Rb2MgThTe4 [P2/m] was studied in r2SCAN+rVV10, where its energy separation between the two highest valence bands equals 0.11 eV.

CsAt [#221] was studied in r2SCAN+rVV10, where its energy separation between the two highest valence bands equals 0.72 eV.

Within r²SCAN, Ag5PSe4Cl2 [Amm2] is found to have an energy separation between the two highest valence bands of 0.09 eV.

ThNa$_{2}$K$_{2}$Se$_{4}$ [#12] was studied in r2SCAN+rVV10, where its energy separation between the two highest valence bands equals 0.00 eV.

Within r2SCAN+rVV10, NbAgBr$_{6}$ [#148] is found to have an energy separation between the two highest valence bands of 0.12 eV.

Within r²SCAN, Hf$_{2}$ON$_{2}$ [#1] is found to have an energy separation between the two highest valence bands of 0.01 eV.

Bi$_{2}$Sr$_{6}$PN [#14] was studied in r2SCAN+rVV10, where its energy separation between the two highest valence bands equals 0.00 eV.

AcLiCl$_{4}$ [#88] was studied in r2SCAN+rVV10, where its energy separation between the two highest valence bands equals 0.00 eV.